DFT results

Task: estimate the r²SCAN result for LaPt4Au (F-43m).
Answer: C_abs/V of a small sphere in water (400–700 nm) 12 μm²/μm³ and C_abs/V of a small sphere in water (700–1350 nm) 5.7 μm²/μm³

Q: What does r²SCAN give for Nd7Pt3 (P6_3mc)?
A: The C_abs/V of a small sphere in water (400–700 nm) is 23 μm²/μm³ and the C_abs/V of a small sphere in water (700–1350 nm) is 5.0 μm²/μm³.

Q: What does r2SCAN+rVV10 shifted to the HSE06 gap give for LaAl3Br12 (P3_121)?
A: The ordinary-ray index of refraction at a wavelength of 589 nm is 1.75 and the c-axis refractive index at 589 nm is 1.74.

Q: What does r2SCAN+rVV10 give for Fr2YInI6 (Fm-3m)?
A: The Y 4d electron count per atom (filled states) is 1.8, the In 5s electron count per atom (filled states) is 1.9, the centre of gravity of the occupied In 5s states with respect to the top of the valence band is -2.72 eV, the In 5p electron count per atom (filled states) is 1.1, the I 5p electron count per atom (filled states) is 5.4 and the centre of gravity of the occupied I 5p states with respect to the top of the valence band is -2.23 eV.